Crystal; Case; Functional; Remark; net charge on Ge from ground-state IAO population analysis [e]
SiO2 on relaxed Si0.75Ge0.25(001); "Ge atom (bonded to 3 Si at 2.39 to 2.40 Å and 1 Ge at 2.45 Å; 7.9 Å into the Si0.75Ge0.25 from the interface) in a stack"; DFT-HSE06; "one small model of the interface; the alloy is an ordered stand-in"; -0.07